C6H12N3OP (space group R3m) by HSE06+BSE => binding energy E_b of the lowest-energy direct exciton 1.473 eV, lowest bright exciton energy 4.865 eV, 589 nm refractive index with excitonic contributions included 1.753
Sc4BiTe2Se (space group I4/mmm) by r2SCAN => formation enthalpy -1.3 eV per atom
Ni3GeSe2 (space group P63/mmc) by r2SCAN+D3(BJ) => formation enthalpy -0.2 eV per atom
trigonal Co6PtGe4 (space group P3m1), (0001) in-plane biaxial strain of -3% by HSE06 (remark: doubtful: the cell isn't fully relaxed) => near-Fermi-level density of states (DOS, window half-width ≈ 0.4 eV) 0.311 states/eV per atom, spin polarization ratio near the Fermi energy -13.39 %, maximum local spin moment 2.058 Bohr magnetons, E_strained − E_unstrained 63.14 meV/atom, mean biaxial stress (tension positive) -3.535 GPa